Computed values

* InGaZnO4 in the amorphous phase, hydroxyl's H at interstitial H (charge +1): HSE06 on r2SCAN geometries (remark: such values missed their lab check, which had only other elements; a learned potential made the glass; some sites aren't minima in HSE06; some sites include a lasting rearrangement of the glass) average absolute value of C_Q(²H) across 66 sites 0.241 MHz, minimum magnitude of the ²H quadrupolar coupling constant C_Q over 66 sites 0.116 MHz, ²H C_Q magnitude (max. of 66 sites) 0.313 MHz, 1σ scatter of absolute ²H C_Q values over 66 sites 0.041 MHz